Computed values

Fe3Co2 (space group R-3m) was studied in r²SCAN, where its Fe 3d PDOS at E_F (states/eV/Fe atom) equals 0.37 and its Co 3d PDOS at E_F (states/eV/Co atom) equals 0.28. Ag1 O6 Ta2 (space group P4/mmm, No. 123) was studied in r²SCAN, where its Ag 4d PDOS at E_F (states/eV/Ag atom) equals 0.86, its Ta 5d PDOS at E_F (states/eV/Ta atom) equals 0.028 and its O 2p PDOS at E_F (states/eV/O atom) equals 0.60. LaMg2GaN (space group Cmcm) was studied in r²SCAN, where its La 5d PDOS at E_F (states/eV/La atom) equals 0.26, its La 4f PDOS at E_F (states/eV/La atom) equals 0.038, its Ga 4s PDOS at E_F (states/eV/Ga atom) equals 0.026, its Ga 4p PDOS at E_F (states/eV/Ga atom) equals 0.47 and its N 2p PDOS at E_F (states/eV/N atom) equals 0.035. Within r²SCAN, Cu1 Ni2 Sr1 (space group R-3m, No. 166) is found to have a Sr 4d PDOS at E_F (states/eV/Sr atom) of 0.20, a Ni 3d PDOS at E_F (states/eV/Ni atom) of 1.01 and a Cu 3d PDOS at E_F (states/eV/Cu atom) of 0.18. Au1 Bi1 Mg1 Te3 (space group P2_1/m, No. 11) was studied in r²SCAN+rVV10, where its Bi 6s PDOS at E_F (states/eV/Bi atom) equals 0.011, its Bi 6p PDOS at E_F (states/eV/Bi atom) equals 0.57, its Au 5d PDOS at E_F (states/eV/Au atom) equals 0.12, its Te 5s PDOS at E_F (states/eV/Te atom) equals 0.012 and its Te 5p PDOS at E_F (states/eV/Te atom) equals 0.21. La4 P2 Sn1 (space group I-42d, No. 122) was studied in r²SCAN+rVV10, where its La 5d PDOS at E_F (states/eV/La atom) equals 1.18, its La 4f PDOS at E_F (states/eV/La atom) equals 0.11, its Sn 5s PDOS at E_F (states/eV/Sn atom) equals 0.009, its Sn 5p PDOS at E_F (states/eV/Sn atom) equals 0.20 and its P 3p PDOS at E_F (states/eV/P atom) equals 0.11. Cu2 Ta1 Zn3 (space group P4/mmm, No. 123) was studied in r²SCAN, where its Ta 5d PDOS at E_F (states/eV/Ta atom) equals 0.78, its Cu 3d PDOS at E_F (states/eV/Cu atom) equals 0.077 and its Zn 3d PDOS at E_F (states/eV/Zn atom) equals 0.012. Pt1 Ru1 Ti1 Zn1 (space group F-43m, No. 216) was studied in r²SCAN, where its Ti 3d PDOS at E_F (states/eV/Ti atom) equals 0.098, its Ru 4d PDOS at E_F (states/eV/Ru atom) equals 0.15, its Pt 5d PDOS at E_F (states/eV/Pt atom) equals 0.070 and its Zn 3d PDOS at E_F (states/eV/Zn atom) equals 0.002. Au1 Ga3 Pd4 Sr2 (space group P-4m2, No. 115) was studied in r²SCAN, where its Sr 4d PDOS at E_F (states/eV/Sr atom) equals 0.40, its Pd 4d PDOS at E_F (states/eV/Pd atom) equals 0.25, its Au 5d PDOS at E_F (states/eV/Au atom) equals 0.11, its Ga 4s PDOS at E_F (states/eV/Ga atom) equals 0.071 and its Ga 4p PDOS at E_F (states/eV/Ga atom) equals 0.64. Within r²SCAN+rVV10, KTh2Se6 (space group Immm) is found to have a Th 6d PDOS at E_F (states/eV/Th atom) of 0.009, a Th 5f PDOS at E_F (states/eV/Th atom) of 0.022 and a Se 4p PDOS at E_F (states/eV/Se atom) of 0.10. Within r²SCAN, Al2 Ni7 Y3 (space group R-3m, No. 166) is found to have an Y 4d PDOS at E_F (states/eV/Y atom) of 0.60, a Ni 3d PDOS at E_F (states/eV/Ni atom) of 0.58 and an Al 3p PDOS at E_F (states/eV/Al atom) of 0.40. Within r²SCAN+rVV10, Ba2 Pt1 Sb3 (space group Fmmm, No. 69) is found to have a Ba 5d PDOS at E_F (states/eV/Ba atom) of 0.31, a Pt 5d PDOS at E_F (states/eV/Pt atom) of 0.36, a Sb 5s PDOS at E_F (states/eV/Sb atom) of 0.034 and a Sb 5p PDOS at E_F (states/eV/Sb atom) of 0.49. BaAgAl2 (space group Cmcm) was studied in r²SCAN, where its Ba 5d PDOS at E_F (states/eV/Ba atom) equals 0.64, its Ag 4d PDOS at E_F (states/eV/Ag atom) equals 0.064 and its Al 3p PDOS at E_F (states/eV/Al atom) equals 0.46. C1 Ir1 Zr3 (space group Cmcm, No. 63) was studied in r²SCAN, where its Zr 4d PDOS at E_F (states/eV/Zr atom) equals 0.88, its Ir 5d PDOS at E_F (states/eV/Ir atom) equals 0.45 and its C 2p PDOS at E_F (states/eV/C atom) equals 0.15. Within r²SCAN, Ag2 Al1 Mn2 S6 (space group C2/m, No. 12) is found to have an Ag 4d PDOS at E_F (states/eV/Ag atom) of 0.046, a Mn 3d PDOS at E_F (states/eV/Mn atom) of 0.29, an Al 3p PDOS at E_F (states/eV/Al atom) of 0.020 and a S 3p PDOS at E_F (states/eV/S atom) of 0.20. Within r²SCAN, La2 Pt3 (space group Cmce, No. 64) is found to have a La 5d PDOS at E_F (states/eV/La atom) of 0.54, a La 4f PDOS at E_F (states/eV/La atom) of 0.055 and a Pt 5d PDOS at E_F (states/eV/Pt atom) of 0.16. NiAs-type AlP was studied in r²SCAN, where its Al 3p PDOS at E_F (states/eV/Al atom) equals 0.023 and its P 3p PDOS at E_F (states/eV/P atom) equals 0.12. Au6ZnSb (space group C2/m) was studied in r²SCAN, where its Au 5d PDOS at E_F (states/eV/Au atom) equals 0.082, its Zn 3d PDOS at E_F (states/eV/Zn atom) equals 0.007, its Sb 5s PDOS at E_F (states/eV/Sb atom) equals 0.016 and its Sb 5p PDOS at E_F (states/eV/Sb atom) equals 0.54. Within r²SCAN, LaPd (space group Pnma) is found to have a La 5d PDOS at E_F (states/eV/La atom) of 0.85, a La 4f PDOS at E_F (states/eV/La atom) of 0.076 and a Pd 4d PDOS at E_F (states/eV/Pd atom) of 0.10. Within r²SCAN, Cu1 Fe3 Nb2 (space group P6_3/mmc, No. 194) is found to have a Nb 4d PDOS at E_F (states/eV/Nb atom) of 1.06, a Fe 3d PDOS at E_F (states/eV/Fe atom) of 0.60 and a Cu 3d PDOS at E_F (states/eV/Cu atom) of 0.19. Nb6 O13 (space group C2/m, No. 12) was studied in r²SCAN, where its Nb 4d PDOS at E_F (states/eV/Nb atom) equals 0.93 and its O 2p PDOS at E_F (states/eV/O atom) equals 0.068. Ba3 La4 Te8 (space group C2/m, No. 12) was studied in r²SCAN+rVV10, where its Ba 5d PDOS at E_F (states/eV/Ba atom) equals 0.34, its La 5d PDOS at E_F (states/eV/La atom) equals 0.81, its La 4f PDOS at E_F (states/eV/La atom) equals 0.14, its Te 5s PDOS at E_F (states/eV/Te atom) equals 0.001 and its Te 5p PDOS at E_F (states/eV/Te atom) equals 0.040. Within r²SCAN, Bi3 Sc5 (space group P6_3/mcm, No. 193) is found to have a Sc 3d PDOS at E_F (states/eV/Sc atom) of 0.87, a Bi 6s PDOS at E_F (states/eV/Bi atom) of 0.004 and a Bi 6p PDOS at E_F (states/eV/Bi atom) of 0.052. Ag1 Au2 Mg1 Sr1 (space group I-4m2, No. 119) was studied in r²SCAN, where its Sr 4d PDOS at E_F (states/eV/Sr atom) equals 0.46, its Ag 4d PDOS at E_F (states/eV/Ag atom) equals 0.035 and its Au 5d PDOS at E_F (states/eV/Au atom) equals 0.049.